r²SCAN+rVV10 predicts that the reaction Si2H6(g) + H* → SiH3* + SiH4(g) (exchange with a surface group; the molecule's Si atom gives one of its own H atoms to the leaving group, and takes the surface's) at a surface Si atom on Si(001)-(2×1)-H surface (surface supercell of 2.36 nm²) has a length of the newly formed Si-Si bond in the product of 2.34 Å and a Si-H bond length of the newly formed bond in the product of 1.49 Å.